Simulation summary

crystal	space group	system	functional	remark	effective mass of electrons [mₑ]
monoclinic AsBiS₂Sb₂Te₄	Cm, no. 8	-	PBE+D3(BJ)	doubtful: the gap is so narrow that the bands may be inverted	0.31
orthorhombic KPd₃RbTe₄	Fdd2, no. 43	-	DFT-PBE	-	0.52
Bi4S4Br3Cl	Pm	-	PBE+D3(BJ)	-	0.41
Bi₃S₂ScSe₂Te₂	-	two-dimensional crystal	DFT (LDA)	-	0.16
monoclinic GeMg₄O₄Se₄Sn	Cm, no. 8	-	DFT-PBEsol	-	0.28
monoclinic InO₇ScSi₂	C2, no. 5	-	DFT (LDA)	-	0.54
monoclinic AlGaInN₃	Cm, no. 8	-	DFT-PBE	-	0.15
In4AlAs2P2Sb	C2	-	PBE+D3(BJ)	-	0.03
orthorhombic O₄SiTi	Pmc2₁, no. 26	-	DFT-r2SCAN	doubtful	2.48
Sn2S3Se	Cm	sheet, 3 layers	DFT (LDA)	doubtful	0.37
In2Ga2P3As	Amm2	-	DFT-PBEsol	-	0.06
monoclinic InO₈ScTa₂	P2, no. 3	-	DFT-r2SCAN	-	1.39
rhombohedral S₂W	-	two-dimensional crystal, 3 monolayers	LDA (VWN)	-	0.63
orthorhombic C₂O₆Ti	C222, no. 21	-	DFT-PBE	-	1.94
Hf3TiSi2C6	P31m	-	DFT-PBE	-	0.37
1T-Se₂Sn	P3̄m1, no. 164	two-dimensional crystal, 2 monolayers	PBE+D3(BJ)	-	0.31
rhombohedral BN	-	two-dimensional crystal, 1 ML	rev-vdW-DF2	-	0.95
KNa4CuSb2	R-3m	-	DFT-PBEsol	doubtful	0.15
orthorhombic Ga₂In₂P₃Sb	Fmm2, no. 42	-	DFT-PBE	-	0.05
monoclinic Al₂MgN₈Si₃Zn₂	Pm, no. 6	-	DFT-PBEsol	-	0.35
monoclinic S₂Se₄Sn₃	Cm, no. 8	two-dimensional crystal, 2 monolayers	PBE+D3(BJ)	doubtful	0.33
cubic BaF₈Sr₃	Pm3̄m, no. 221	-	DFT (LDA)	-	0.51
trigonal SSeSi	P3m1, no. 156	two-dimensional crystal, 1 ML	r2SCAN+rVV10	-	0.25
monoclinic Ge₂SSe	Pm, no. 6	-	GLLB-SC	-	0.27